Calculated properties

HfTaN2 (P4/mmm) / DFT (r2SCAN) / formation energy -1.44 eV per atom
K2WO4 (dipotassium tungstate) (C2/m) / r2SCAN+U / formation energy -2.31 eV per atom [experiment: formation enthalpy -1581 kJ/mol]